First-principles data

At the DFT-HSE06 level, neutral fluorine in an interstitial position (F_i) in BaCuAs [P63/mmc] (periodic cell with 24 atoms) shows a density of states within about 0.4 eV of the Fermi level of 0.156 states/eV per atom.
At the SOGGA level, the (110) ordered ZnSe0.5Te0.5 surface [I-42d] (thickness t = 18.6 Å) (remark: doubtful: it includes the strain energy of another functional's geometry) shows a surface energy of 0.38 J/m2.
At the MACE-MPA-0 (machine-learned potential) level, Cs2LiAgCl4 [P4mm] shows a formation energy of -1.67 eV/atom.
According to DFT-HSE06, Ba2Hf3O8 [C2/m] has a calculated band gap of 5.75 eV.
At the DFT-r2SCAN level, Fr2RbSb [P63/mmc] shows a calculated gap between filled and empty levels of 0.141 eV.
At the DFT-HSE06 level, the (010) surface of Be2HgZnS4 [Cm] (7.3 Å film) shows an ionization potential of 6.71 eV.
At the DFT-HSE06 level, Y2Pt2In [P4/mbm] (remark: doubtful: it includes the strain energy of another functional's geometry) shows a formation energy of -1.24 eV/atom.
According to HSEsol+SOC, the (010) surface of LaNbO4 [P2/c] (17.0 Å film) (remark: doubtful: it includes the strain energy of another functional's geometry) has a surface energy of 1.19 J/m2.
According to DFT-r2SCAN, the (110) surface of Hf4IrAu [P4/mmm] (6.8 Å film) has a density of states within about 0.2 eV of the Fermi level of 0.911 states/eV per atom.
According to r2SCAN+SOC, the (100) Pt2AgGa2 surface [P4/mbm] (thickness t = 11.1 Å) has a density of states within about 0.2 eV of the Fermi level of 0.285 states/eV per atom.
At the DFT-PBEsol level, Sc3In2Te6 [C2/m] shows a density of states within about 0.4 eV of the Fermi level of 0.284 states/eV per atom.
According to PET-MAD-S 1.6 (machine-learned potential), the neutral lanthanum vacancy (VLa) (12-fold site) in La5Pd2Au [I4/mcm] (32 atoms per supercell, pure elements as reference) (remark: doubtful: it relaxed to a cell whose proportions differ from the given one's by over 8%) has a formation energy of 1.07 eV.
According to DFT-r2SCAN, the neutral germanium vacancy (VGe) (next to 4 Ge) in ordered Sn0.375Ge0.625 [P-4m2] (periodic cell with 32 atoms) has a density of states within about 0.4 eV of the Fermi level of 0.234 states/eV per atom.
According to DFT-r2SCAN, neutral oxygen in an interstitial position (O_i) in Zr2ZnGa3 [R-3m] (24 atoms per supercell, pure elements as reference) has a formation energy of -1.83 eV.
According to rVV10, Ge2SbSe3 [P21/m] has a lowest optical phonon at the zone centre (negative if imaginary) of 32.01 cm⁻¹.
According to r2SCAN+rVV10, W4Re3MoSn4 [Amm2] has a density of states within about 0.4 eV of the Fermi level of 0.371 states/eV per atom and an energy of mixing from WMoSn and WReSn in the I4/mmm structure of -7.236 meV/atom.
At the HSEsol level, the (100) NiIn3 surface [P42/mnm] (thickness t = 10.1 Å) shows a density of states within about 0.2 eV of the Fermi level of 0.416 states/eV per atom.
According to DFT-r2SCAN, the (11-20) CsMnInCl6 surface [P312] (thickness t = 6.5 Å) has a largest spin moment on one atom of 4.398 μB.
According to DFT-PBEsol, the (100) AlB2P2As surface [I-4m2] (thickness t = 6.9 Å) has a work function of 5.01 eV.
According to DFT-r2SCAN, cubic Lu2Ge2O7 (remark: doubtful: two programs disagree under PBEsol) has a density of 8.475 g/cm³.
At the vdW-DF-cx level, the neutral tellurium vacancy (VTe) (next to 4 Cd) in PbCd3Se2Te2 [Pm] (32 atoms per supercell, pure elements as reference) (remark: doubtful: it includes the strain energy of another functional's geometry) shows a formation energy of 2.98 eV.
According to HSE06+D3, Te substituting for Br in C2NH8Br [P21/m] (1 in 4) has a lattice constant a of 4.575 Å, a lattice constant b of 6.237 Å, a lattice constant c of 8.463 Å, a mean distance from the doped site to its 3 nearest neighbours of 2.546 Å and a change in volume per atom of 4.913 %.
At the DFT-PBEsol level, the neutral cobalt self-interstitial (Co_i) in half-Heusler NbCoGe (48 atoms per supercell, pure elements as reference) shows a formation energy of 1.48 eV.
At the mTASK level, Mg5Y [R32] shows a density of states within about 0.2 eV of the Fermi level of 0.445 states/eV per atom.
At the DFT-r2SCAN level, a neutral cadmium antisite on the tellurium site (CdTe) in ordered CdSe0.5Te0.5 [P3m1] (36 atoms per supercell, pure elements as reference) shows a formation energy of 3.17 eV.
At the SOGGA level, the (100) Pd3Se2 surface [Cmcm] (thickness t = 5.4 Å) (remark: doubtful) shows a density of states within about 0.2 eV of the Fermi level of 0.474 states/eV per atom.
At the r2SCAN+rVV10 level, manganese at the zirconium position (MnZr) in ZrSi2 [C2/c] (substituted fraction x = 1/10) shows a density of states within about 0.4 eV of the Fermi level of 0.226 states/eV per atom, a spin polarisation near the Fermi level of 6.13 %, a net spin moment of the cell of 3.99 μB and a largest spin moment on one atom of 3.664 μB.
According to MACE-MPA-0 (machine-learned potential), tellurium at the antimony position (TeSb) in CsSnSb [P3m1] (substituted fraction x = 1/9) has a substitution energy of -0.51 eV.
According to DFT-PBEsol, a neutral scandium antisite on the gallium site (ScGa) in Sc4Ru2GaSn [R-3m] (32 atoms per supercell, pure elements as reference) has a formation energy of 1.95 eV.
At the rVV10 level, the neutral sulfur vacancy (VS) (site 1 of 7) in Mo3ReS7Te [Pm] (periodic cell with 24 atoms) shows a density of states within about 0.4 eV of the Fermi level of 0.172 states/eV per atom, a net spin moment of the cell of 0.000 μB and a largest spin moment on one atom of 0.000 μB.
At the MACE-MPA-0 (machine-learned potential) level, a neutral As vacancy (4-fold site) in AlB3P2As2 [P3m1] (32-atom cell, from the pure elements) (remark: doubtful: it relaxed to a cell whose proportions differ from the given one's by over 8%) shows a formation energy of -0.52 eV.
At the DFT-PBEsol level, CaNi4Ge6 [I-42m] shows a density of states within about 0.4 eV of the Fermi level of 0.461 states/eV per atom, a shear modulus (Hill average) of 44.29 GPa, a Young's modulus (Hill average) of 117.8 GPa, an elastic constant C11 of 179.6 GPa, an elastic constant C12 of 78.15 GPa and an elastic constant C13 of 80.92 GPa.